Calculated properties

We ran r2SCAN+rVV10 on Ba7SnBi2O2 (space group #139) and found that its bulk modulus B is 38 GPa. When NbZnAl (space group #38) is calculated with DFT-r2SCAN, the bulk modulus B is 156 GPa. When SrNiSn2Ge (space group #107) is calculated with DFT-r2SCAN, the bulk modulus B is 70 GPa. When Ag2ZnF8 (space group #14) is calculated with DFT-r2SCAN, the bulk modulus B is 34 GPa. When KSb (space group #14) is calculated with r2SCAN+rVV10, the bulk modulus B is 18 GPa. When Ag6ScF12 (space group #148) is calculated with DFT-r2SCAN, the bulk modulus B is 65 GPa. When MnRu3 (space group #194) is calculated with DFT-r2SCAN, the bulk modulus B is 235 GPa. We ran DFT-r2SCAN on TiS (space group I41md) and found that its bulk modulus B is 150 GPa. We ran DFT-r2SCAN on Tb2GeB2O8 (space group #60) and found that its bulk modulus B is 151 GPa. When CsHgAsSe3 (space group #14) is calculated with r2SCAN+rVV10, the bulk modulus B is 16 GPa. When CaZn2(OH)6·2H2O (space group #14) is calculated with DFT-r2SCAN, the bulk modulus B is 36 GPa. We ran DFT-r2SCAN on SrMg6Zn2 (space group P4/mmm) and found that its bulk modulus B is 40 GPa. When Mg2Ru7O18 (space group #2) is calculated with DFT-r2SCAN, the bulk modulus B is 124 GPa. We ran DFT-r2SCAN on Sr5VN5 (space group Pbcm) and found that its bulk modulus B is 82 GPa. We ran r2SCAN+rVV10 on Bi14PdBr16 (space group #2) and found that its bulk modulus B is 19 GPa. We ran DFT-r2SCAN on LaAgO (space group #129) and found that its bulk modulus B is 63 GPa. We ran DFT-r2SCAN on BiTi8O7 (space group Cmmm) and found that its bulk modulus B is 166 GPa. When Sc10Sn3Bi3 (space group #189) is calculated with DFT-r2SCAN, the bulk modulus B is 73 GPa. When Mg8RhSn2 (space group Immm) is calculated with DFT-r2SCAN, the bulk modulus B is 49 GPa. We ran r2SCAN+rVV10 on C14H10ClN3S (space group #2) and found that its bulk modulus B is 9 GPa. We ran DFT-r2SCAN on MnGa2Se2S2 (space group C2) and found that its bulk modulus B is 42 GPa. When Sc4SnC2Te (space group #187) is calculated with DFT-r2SCAN, the bulk modulus B is 102 GPa. We ran DFT-r2SCAN on Sc6CrO12 (space group #148) and found that its bulk modulus B is 179 GPa. When La5Ge2Bi2 (space group #64) is calculated with r2SCAN+rVV10, the bulk modulus B is 49 GPa.